rev-vdW-DF2 gives the band of the antisymmetric C-H stretch of CH3 bonded to Si (6 modes per cell) at the reacting site before the step O-SiMe3* + InMe3 → O-InMe2* + SiMe4 (earlier: SiMe3(NMe2) binds at O-H and loses NMe2 as HNMe2) on α-cristobalite SiO2(101) slab bearing 4.9 single silanols (≡Si-OH) per square nanometer of surface (1.6 nm² cell) (remark: not checked against measurements) an integrated IR absorption intensity per cell, polarised along the surface normal of 14 km/mol.
rev-vdW-DF2 predicts that the band of the Si-O stretch of O bonded to Mo and Si (mixed with the Mo-O stretch of O bonded to Mo and Si; one mode per cell) at the reacting site before the step O-H* + O-MoO2Cl* → (O)2MoO2* + HCl (earlier: MoO2Cl2 binds at O-H and loses Cl as HCl) on Si(100)-(2×1), with one OH and one H on each dimer, and every OH on the same side of the row (1.2 nm² cell) (remark: not checked against measurements) has an integrated IR absorption intensity per cell, polarised along the surface normal of 0.3 km/mol.